Computed values

| Compound | Space group | System | Method | Volume [Å³ per atom] |
|---|---|---|---|---|
| intermetallic Fe7Ni3 | C2/m | uniaxial strain ε = +2% along [001] | EAM (force field) | 10.6 |
| YSc2Al2N5 (yttrium scandium aluminum nitride) | C2/m | - | PET-OMat-S (machine-learned potential) | 11.0 |